Simulation summary

Crystal; Symmetry; System; Method; Remark; Result
Sb5Te2; I4/mmm, tetragonal; -; r2SCAN+rVV10; -; density of states N(E) averaged over approximately EF ± 0.2 eV 0.410 states/eV per atom
CuSnZn2O4; Imm2; -; rev-vdW-DF2; -; density of states N(E) averaged over approximately EF ± 0.2 eV 0.217 states/eV per atom
Sr2Ca3Pt2; C2/m, monoclinic; -; HSE06; -; "density of states N(E) averaged over approximately EF ± 0.2 eV 0.319 states/eV per atom; Hill-averaged shear modulus GH 14.27 GPa; Hill Young's modulus EH 36.46 GPa; νH 0.277; longitudinal sound speed in the polycrystalline material 3.025 km/s; transverse elastic wave velocity in the polycrystal 1.680 km/s"
Gd2Zn2Cu; C2/m, monoclinic; -; PBEsol+SOC; -; "density of states N(E) averaged over approximately EF ± 0.2 eV 0.979 states/eV per atom; maximum local spin moment 6.831 μ_B; magnitude of the largest atomic orbital magnetic moment 0.088 μ_B"
Sc4SeTe2; R-3m; +1% biaxial strain in the (11-20) plane; PBEsol; -; "density of states N(E) averaged over approximately EF ± 0.2 eV 1.044 states/eV per atom; strain energy per atom 1.909 meV/atom; average of the two in-plane principal stresses (tension taken as positive) 1.329 GPa"
Cs2RbAgF6; Fm-3m; on the lattice of Cs2RbCuF6; PBEsol; doubtful: a missing or small moment may come from starting with too little spin, or none; density of states N(E) averaged over approximately EF ± 0.2 eV 0.884 states/eV per atom
PdCu; P4/mmm; on the lattice of AuCu; PBEsol; -; "density of states N(E) averaged over approximately EF ± 0.2 eV 0.678 states/eV per atom; average band velocity magnitude at EF 4.677 10⁵ m/s"
SrLi4Ge3; P4/mmm; -; PBEsol; -; density of states N(E) averaged over approximately EF ± 0.2 eV 0.444 states/eV per atom
Mg2Au2Ga; Immm, orthorhombic; +3% biaxial strain in (010), no Poisson relaxation; mBEEF; -; "density of states N(E) averaged over approximately EF ± 0.2 eV 0.298 states/eV per atom; strain energy per atom 20.69 meV/atom; average of the two in-plane principal stresses (tension taken as positive) 5.479 GPa"
BaMoSe3; P63/mmc; -; LDA; doubtful; density of states N(E) averaged over approximately EF ± 0.2 eV 0.480 states/eV per atom
Ir3Se2Te4; C2/m, monoclinic; under uniaxial strain of -0.75% in the [100] direction; r2SCAN; -; "density of states N(E) averaged over approximately EF ± 0.2 eV 0.175 states/eV per atom; strain energy per atom 0.725 meV/atom; σ (uniaxial, tension positive) -1.353 GPa"
PtVMoS6; Cm; -; rev-vdW-DF2; -; density of states N(E) averaged over approximately EF ± 0.2 eV 0.342 states/eV per atom
In4NSb3; P3m1, trigonal; -; AM05; -; density of states N(E) averaged over approximately EF ± 0.2 eV 0.206 states/eV per atom
LiLaPd; P-62m, hexagonal; -; LAK; -; density of states N(E) averaged over approximately EF ± 0.2 eV 0.529 states/eV per atom
CaNi2As2; P4/nmm, tetragonal; -; PBEsol; doubtful; density of states N(E) averaged over approximately EF ± 0.2 eV 0.601 states/eV per atom
Nb2Pd3Ag; P4mm, tetragonal; -; HSE06; -; density of states N(E) averaged over approximately EF ± 0.2 eV 0.361 states/eV per atom
Ag3Pd3InSb; Imm2; -; vdW-DF3-opt2; -; density of states N(E) averaged over approximately EF ± 0.2 eV 0.380 states/eV per atom
Al3As2Sb; Immm, orthorhombic; -; r2SCAN+SOC; -; density of states N(E) averaged over approximately EF ± 0.2 eV 0.285 states/eV per atom
Ta4Mo3; C2/m, monoclinic; -; TM; -; density of states N(E) averaged over approximately EF ± 0.2 eV 0.725 states/eV per atom
NiCuAl; Imma, orthorhombic; -; rVV10; -; density of states N(E) averaged over approximately EF ± 0.2 eV 0.520 states/eV per atom
Sn2ZrSe4Te2; P-3m1, trigonal; -; r2SCAN; -; density of states N(E) averaged over approximately EF ± 0.2 eV 0.169 states/eV per atom
PtCo2Ge2; P4/mbm, tetragonal; -; vdW-DF-cx; -; density of states N(E) averaged over approximately EF ± 0.2 eV 0.657 states/eV per atom
D022 VPd3; I4/mmm; -; mBEEF; -; "density of states N(E) averaged over approximately EF ± 0.2 eV 0.876 states/eV per atom; average band velocity magnitude at EF 3.374 10⁵ m/s; electron spin polarization in an energy window around EF 31.32 %; maximum local spin moment 1.848 μ_B"
ZrNbCoSi2; I-4m2, tetragonal; -; PBEsol; -; "density of states N(E) averaged over approximately EF ± 0.2 eV 0.732 states/eV per atom; electron spin polarization in an energy window around EF -5.52 %; Hill-averaged shear modulus GH 53.84 GPa; Hill Young's modulus EH 146.0 GPa; elastic constant C11 218.5 GPa; elastic constant C12 148.6 GPa"
Mg5Zn; Amm2, orthorhombic; -; HSE06; -; density of states N(E) averaged over approximately EF ± 0.2 eV 0.291 states/eV per atom
NiPtGe2; P21/m, monoclinic; in the CoNiGe2 lattice; HSE06; -; density of states N(E) averaged over approximately EF ± 0.2 eV 0.174 states/eV per atom
LiMgIr4Sn4; Pmm2, orthorhombic; biaxially strained by +1.5% in the (001) plane; r2SCAN+rVV10; -; density of states N(E) averaged over approximately EF ± 0.2 eV 0.414 states/eV per atom
hexagonal zirconium monoxide; P-62m, hexagonal; at a pressure of 15 GPa; HSE06; -; density of states N(E) averaged over approximately EF ± 0.2 eV 0.014 states/eV per atom
Fe5Al3; Im-3m, cubic; biaxially strained by +1% in the (001) plane; PBEsol; -; "density of states N(E) averaged over approximately EF ± 0.2 eV 0.992 states/eV per atom; electron spin polarization in an energy window around EF -42.87 %; maximum local spin moment 2.146 μ_B; magnetocrystalline anisotropy energy (positive for an easy axis) 0.008 meV/atom; magneto-crystalline anisotropy energy (MAE) per volume (positive values favour an easy axis) 0.117 MJ/m³; orbital moment of the most magnetic element 0.032 μ_B"
PtNi9; P-6m2, hexagonal; spin polarisation off; PBEsol; doubtful: the average over energy may be far from the value at the Fermi level itself, and can even change the other way; density of states N(E) averaged over approximately EF ± 0.2 eV 3.392 states/eV per atom
Cr3Fe5; Cmmm, orthorhombic; -; PBEsol; doubtful; "density of states N(E) averaged over approximately EF ± 0.2 eV 1.089 states/eV per atom; electron spin polarization in an energy window around EF -18.93 %; maximum local spin moment 0.960 μ_B; magnetocrystalline anisotropy energy (positive for an easy axis) 0.024 meV/atom; magneto-crystalline anisotropy energy (MAE) per volume (positive values favour an easy axis) 0.361 MJ/m³; orbital moment of the most magnetic element 0.029 μ_B"
Ni2AgCu5; Pmm2, orthorhombic; under uniaxial strain of -1% in the [100] direction; r2SCAN+rVV10; -; density of states N(E) averaged over approximately EF ± 0.2 eV 0.483 states/eV per atom